Simulation summary

According to DFT (r2SCAN), monoclinic Cd1 Ga4 S7 (C2/c, #15) has an electron effective mass m* of 0.20 mₑ. According to hybrid DFT (HSE06), monoclinic Ba2 O12 Pd2 Se1 Te1 (C2, #5) has an electron effective mass m* of 1.56 mₑ.